Computed values

r2SCAN+rVV10 shifted to the HSE06 gap run on BiIn3Se6 (P21/m, no. 11) finished: refractive index for 589 nm light polarised at an angle of 19° to the a-axis = 3.91, n(589 nm) at 21° from c = 4.15, refractive index for 589 nm light polarised parallel to the b-axis = 4.15
r2SCAN shifted to the HSE06 gap run on Dy3CuGeSe7 (P63, no. 173) finished: RI at 589 nm (polarization ⊥ c) = 3.15, refractive index along the c axis at 589 nm = 3.06
r2SCAN+rVV10 shifted to the HSE06 gap run on C11H12CoN2O4 (P-1, no. 2) finished: refractive index at 589 nm for light polarized at 50° to b = 1.63, refractive index at 589 nm for light polarized at 42° to b = 1.69, refractive index for 589 nm light polarised at an angle of 24° to the a-axis = 1.73
r2SCAN shifted to the HSE06 gap run on TlHgRu2O8 (C2/m, no. 12) finished: refractive index for 589 nm light polarised at an angle of 12° to the a-axis = 2.08, n(589 nm) at 23° from c = 2.38, refractive index for 589 nm light polarised parallel to the b-axis = 2.91
r2SCAN shifted to the HSE06 gap run on Ba(NH2)2 (I41/amd, no. 141) finished: RI at 589 nm (polarization ⊥ c) = 1.64, refractive index along the c axis at 589 nm = 1.65
r2SCAN shifted to the HSE06 gap run on LiNpF4 (C2/c, no. 15) finished: refractive index for 589 nm light polarised at an angle of 4° to the a-axis = 1.56, refractive index at 589 nm nearly normal to the ab plane = 1.58, n(589 nm, E nearly ⊥ ac) = 1.60
r2SCAN+rVV10 shifted to the HSE06 gap run on Ag3Sb2F18 (P21/c, no. 14) finished: refractive index at 589 nm nearly parallel to a* = 1.62, refractive index for 589 nm light polarised parallel to the b-axis = 2.01, n(589 nm) at 3° from c = 2.05
r2SCAN shifted to the HSE06 gap run on YAgS2 (P2/m) finished: n(589 nm) at 27° from c = 2.54, refractive index for 589 nm light polarised parallel to the b-axis = 2.63, refractive index for 589 nm light polarised at an angle of 25° to the a-axis = 2.65
r2SCAN+U shifted to the HSE06 gap run on SrGeVO5 (C2/c, no. 15) finished: refractive index along a* (λ = 589 nm) = 1.98, refractive index for 589 nm light polarised parallel to the b-axis = 2.00, refractive index along the c axis at 589 nm = 2.37
r2SCAN+rVV10 shifted to the HSE06 gap run on WTeSe (P-6m2) finished: RI at 589 nm (polarization ⊥ c) = 4.47, refractive index along the c axis at 589 nm = 3.64
r2SCAN+U shifted to the HSE06 gap run on Ca6Co3ScO12 (C2, no. 5) finished: refractive index for 589 nm light polarised parallel to the b-axis = 2.09, n(589 nm) at 34° from c = 2.09, refractive index for 589 nm light polarised at an angle of 37° to the a-axis = 2.33
r2SCAN+U shifted to the HSE06 gap run on Na3CrCl6 (P-31c) finished: RI at 589 nm (polarization ⊥ c) = 1.71, refractive index along the c axis at 589 nm = 1.72
r2SCAN shifted to the HSE06 gap run on NdYS3 (Pnma) finished: refractive index n along [100] at λ = 589 nm = 2.82, refractive index for 589 nm light polarised parallel to the b-axis = 2.84, refractive index along the c axis at 589 nm = 2.85
r2SCAN+rVV10 shifted to the HSE06 gap run on Cs3AlSb2 (Ibam, no. 72) finished: refractive index n along [100] at λ = 589 nm = 3.05, refractive index for 589 nm light polarised parallel to the b-axis = 2.88, refractive index along the c axis at 589 nm = 3.28
r2SCAN shifted to the HSE06 gap + SOC run on BiGa2Se4 (P4/nnc, no. 126) finished: RI at 589 nm (polarization ⊥ c) = 3.62, refractive index along the c axis at 589 nm = 3.36
r2SCAN shifted to the HSE06 gap run on Nb3P6TeO24 (R3, no. 146) finished: RI at 589 nm (polarization ⊥ c) = 1.75, refractive index along the c axis at 589 nm = 1.43
r2SCAN shifted to the HSE06 gap run on Pb2LaSbO6 (R-3, no. 148) finished: RI at 589 nm (polarization ⊥ c) = 2.28, refractive index along the c axis at 589 nm = 2.30
r2SCAN+rVV10 shifted to the HSE06 gap run on VS2I2 (P-1, no. 2) finished: n(589 nm) at 21° from c = 2.72, refractive index at 589 nm for light polarized at 31° to b = 2.98, refractive index for 589 nm light polarised at an angle of 60° to the a-axis = 3.45
r2SCAN shifted to the HSE06 gap run on Hf2SnF11 (Ibam, no. 72) finished: refractive index n along [100] at λ = 589 nm = 1.34, refractive index for 589 nm light polarised parallel to the b-axis = 1.17, refractive index along the c axis at 589 nm = 1.11
r2SCAN+rVV10 shifted to the HSE06 gap run on Ca3GaAs3 (P63/m, no. 176) finished: RI at 589 nm (polarization ⊥ c) = 3.85, refractive index along the c axis at 589 nm = 3.02
r2SCAN+rVV10 shifted to the HSE06 gap run on CsCuZnTe2 (Cmme, no. 67) finished: refractive index n along [100] at λ = 589 nm = 2.65, refractive index for 589 nm light polarised parallel to the b-axis = 2.48, refractive index along the c axis at 589 nm = 2.68
r2SCAN+U shifted to the HSE06 gap run on Cu2Fe3Sb(PO4)6 (P1, no. 1) finished: n(589 nm) at 37° from c = 1.73, refractive index at 589 nm for light polarized at 57° to b = 1.81, refractive index for 589 nm light polarised at an angle of 29° to the a-axis = 1.84
r2SCAN shifted to the HSE06 gap run on alpha-Na2NpO4 finished: refractive index n along [100] at λ = 589 nm = 1.81, refractive index for 589 nm light polarised parallel to the b-axis = 1.96, refractive index along the c axis at 589 nm = 2.09
r2SCAN shifted to the HSE06 gap run on K3ScMo3O12 (Pca21) finished: refractive index n along [100] at λ = 589 nm = 1.82, refractive index for 589 nm light polarised parallel to the b-axis = 1.83, refractive index along the c axis at 589 nm = 1.81
r2SCAN shifted to the HSE06 gap run on Cs3TlTe2O8 (P-3m1, no. 164) finished: RI at 589 nm (polarization ⊥ c) = 1.83, refractive index along the c axis at 589 nm = 1.87
r2SCAN+U shifted to the HSE06 gap run on NaSr3FeO6 (R-3c, no. 167) finished: RI at 589 nm (polarization ⊥ c) = 2.41, refractive index along the c axis at 589 nm = 2.40
r2SCAN+rVV10 shifted to the HSE06 gap run on LiTl2PaS4 (P2/m, no. 10) finished: refractive index for 589 nm light polarised at an angle of 32° to the a-axis = 2.73, refractive index for 589 nm light polarised parallel to the b-axis = 2.83, n(589 nm) at 15° from c = 3.10
r2SCAN shifted to the HSE06 gap run on LaNiIO6 (P312, no. 149) finished: RI at 589 nm (polarization ⊥ c) = 1.96, refractive index along the c axis at 589 nm = 1.92
r2SCAN+rVV10 shifted to the HSE06 gap run on Cd2GeSe4 (I-4, no. 82) finished: RI at 589 nm (polarization ⊥ c) = 2.98, refractive index along the c axis at 589 nm = 3.04
r2SCAN+rVV10 shifted to the HSE06 gap run on K3PmHo2S6 (C2/m, no. 12) finished: refractive index along c* at a wavelength of 589 nm = 2.17, refractive index for 589 nm light polarised parallel to the b-axis = 2.31, refractive index n along [100] at λ = 589 nm = 2.31
r2SCAN shifted to the HSE06 gap run on RbY2CuS4 (Cmcm) finished: refractive index n along [100] at λ = 589 nm = 2.49, refractive index for 589 nm light polarised parallel to the b-axis = 2.41, refractive index along the c axis at 589 nm = 2.57
r2SCAN+rVV10 shifted to the HSE06 gap run on GaSnBr3 (R3c, no. 161) finished: RI at 589 nm (polarization ⊥ c) = 2.41, refractive index along the c axis at 589 nm = 2.34